cubic FeSi₆₄(110) [No. 215], terminated by 16 Si, with FeSi₁₆ beneath, from the bulk band edges
functional: HSE
ionization energy: 5.3 eV

tetragonal AgCuInGaTe₄(001) [No. 82], terminated by a half layer of CuIn, with 2 Te beneath, from the bulk band edges
functional: HSE
ionization energy: 5.0 eV

orthorhombic BaSrSi(001) [No. 62], Ba-terminated, with Si beneath
functional: r²SCAN
outward shift δz of outer Ba atoms with respect to mid-slab: 0.05 Å

cubic CaIn₂O₄ [No. 227], O vacancy defect, in the growth environment that most promotes this defect
functional: r2SCAN with HSE06 band edges
remark: further charges may be stable
formation energy at the VBM for charge state +2: -3.10 eV
formation energy at the VBM for charge state +1: -1.00 eV
formation energy at the VBM for charge state 0: 1.65 eV

Mg3Al2Si3O12 [Ia-3d], Al on Si's site, in the growth that favours it most
functional: r2SCAN with HSE06 band edges
remark: further charges may be stable
formation energy at the VBM for charge state +1: 2.29 eV
formation energy at the VBM for charge state 0: 1.82 eV
formation energy at the VBM for charge state -1: 3.57 eV

cubic BN [No. 216], O incorporated on the N sublattice neighboring a N vacancy defect
functional: HSE
remark: O_N–v_N can rearrange into a lower defect; at or just beyond a band edge in HSE06
(3+/2+) triple donor level above the valence band: -0.03 eV
(3+/2+) triple donor level below the conduction band: 5.82 eV

CoF3 [C2/c], (31-1) surface, ending in 2 F over F
functional: r2SCAN+U
energy of occupied surface states above the valence band maximum: 0.59 eV
mean tensile surface stress (τ11 + τ22)/2: -0.1 N/m

rhombohedral MnFe₃Si₄(112̄0) [No. 146], Si-terminated, with FeSi beneath and, on the other side, Si-terminated, with MnSi beneath
functional: r²SCAN
surface energy γ̄ (mean of top and bottom surfaces): 1.98 J m-2
half the trace of the mean surface stress tensor (tensile positive): 1.4 N/m